Simulation summary

We ran r2SCAN+rVV10 on Rb2Fe3Te4 (P2) and found that its net magnetic moment is 0.00 μB per atom.